Calculations on Bi4Se3(0001) [R-3m] grown on CaCO3(0001) [R-3c] with r2SCAN+rVV10 yield a shortest distance across of 2.90 Å and an interface dipole of 0.246 eV. With r2SCAN+rVV10, we obtain for Pm-3m Sr3SnO(110) on P21/c As2Se3(010) a shortest distance across of 2.63 Å and an interface dipole of -2.27 eV. With r2SCAN+rVV10, we obtain for BaF2(111) [Fm-3m] grown on Si(111) [Fd-3m], fit 3 a shortest distance across of 1.72 Å. With r2SCAN+rVV10, we obtain for W(110) [Im-3m] grown on YCuO2(10-10) [P63/mmc] a shortest distance across of 2.09 Å and an interface dipole of 1.50 eV. With r2SCAN+rVV10, we obtain for ScSb(100) [Fm-3m] grown on AgCoO2(10-10) [P63/mmc] a shortest distance across of 1.98 Å and an interface dipole of -0.594 eV. Calculations on Ni3B(011) [Pnma] grown on Cu2HgGeS4(110) [I-42m] with r2SCAN+rVV10 yield a shortest distance across of 2.04 Å and an interface dipole of -0.626 eV. Calculations on Al(111) [Fm-3m] grown on BaZnO2(0001) [P3121], fit 2 with r2SCAN+rVV10 yield a shortest distance across of 1.78 Å and an interface dipole of 2.01 eV. Calculations on YZn(111) [Pm-3m] grown on SrCaSn(001) [Pnma] with r2SCAN+rVV10 yield a shortest distance across of 3.03 Å and an interface dipole of 1.33 eV. With r2SCAN+rVV10, we obtain for NiSi2(111) [Fm-3m] grown on AlF3(10-11) [R-3c] a shortest distance across of 1.80 Å and an interface dipole of -2.52 eV. With r2SCAN+rVV10, we obtain for Ti3AlC2(0001) [P63/mmc] grown on MoS2(0001) [P63/mmc] a shortest distance across of 2.49 Å and an interface dipole of -0.191 eV. Calculations on P63/mmc La(0001) on Fm-3m PbF2(111) with r2SCAN+rVV10 yield a shortest distance across of 2.21 Å and an interface dipole of -0.464 eV. Calculations on Au(110) [Fm-3m] grown on BaTiO3(11-20) [R3m] with r2SCAN+rVV10 yield a shortest distance across of 2.17 Å and an interface dipole of 0.930 eV.